Calculated properties

| formula | case | theory | remark | log10 of an upper bound on the summed rates of all one-step unimolecular decomposition channels in s⁻¹ at 100 °C | log10 of an upper bound on the summed rates of all one-step unimolecular decomposition channels in s⁻¹ at 200 °C | log10 of an upper bound on the summed rates of all one-step unimolecular decomposition channels in s⁻¹ at 300 °C | log10 of an upper bound on the summed rates of all one-step unimolecular decomposition channels in s⁻¹ at 400 °C | temperature for an upper-limit total one-step unimolecular decomposition rate of 0.01 s⁻¹ [°C] |
|---|---|---|---|---|---|---|---|---|
| gaseous CH2CCHNH2 | 10 Pa mixed with 100 Pa of N$_{2}$ | unimolecular rate theory on r²SCAN-D4//PBE0-D3(BJ) | the same calculation in ωB97M-V missed its lab check on main-group rates; faster routes may be missing | -23.9 | -15.1 | -9.6 | -5.8 | 555 |
| gaseous Cu(P(CH3)3)Cp | 10 Pa mixed with 100 Pa of N$_{2}$ | unimolecular rate theory on ωB97M-V//PBE0-D3(BJ) | this method missed its lab check on main-group rates; unsure, as CCSD(T) disagrees | -11.3 | -5.2 | -1.2 | 1.6 | 275 |